Q: What does r2SCAN meta-GGA give for the O_i-H_i associate in ordered Hf0.5Zr0.5O2 in Pc, monoclinic (polar orthorhombic phase, Hf and Zr in alternate (001) planes, charge -3, C1 symmetry)?
A: The bond length H-Zr (the shortest at the defect, 96-site cell, one k-point) is 1.919 Å, the mean distance from O to 2 Zr neighbours (for the defect's O, 96-site cell, one k-point) is 2.071 Å and the net spin moment is 0 μB.

Q: What does HSE06 at r²SCAN's lattice give for the H_i-Cl_O associate in baddeleyite (zirconium(IV) oxide) (charge 0, at a 3-fold site of O, C1 symmetry)?
A: The bond length H-Zr (the shortest at the defect, 72-site cell, one k-point) is 1.956 Å.